Simulation summary

transition-state theory on HSE06-D3(BJ)//r2SCAN+rVV10 run on α-cristobalite SiO2(101) with a single-silanol density of 4.9 nm⁻², reaction O-SiF3* + H2O → O-SiF2(OH)* + HF (co-reactant's ligand exchange; following O-H* + SiF4 → O-SiF3* + HF; the grafted Si is bonded to one O of the surface), simulation box cross-sectional area: 1.63 nm2 (remark: r2SCAN+rVV10 missed its lab check on barriers; a higher saddle may lie on the way) finished: base-10 logarithm of the forward reaction rate (s⁻¹ per vacant site) for the gaseous reactant at 1 Torr and 100 °C = -0.8, base-10 logarithm of the forward reaction rate (s⁻¹ per vacant site) for the gaseous reactant at 1 Torr and 200 °C = -0.6, base-10 logarithm of the forward reaction rate (s⁻¹ per vacant site) for the gaseous reactant at 1 Torr and 300 °C = -0.4, base-10 logarithm of the forward reaction rate (s⁻¹ per vacant site) for the gaseous reactant at 1 Torr and 400 °C = -0.3, log10 k for the surface reaction of the adsorbed reactant (k in s⁻¹, 100 °C) = 1.2, log10 k for the surface reaction of the adsorbed reactant (k in s⁻¹, 200 °C) = 3.2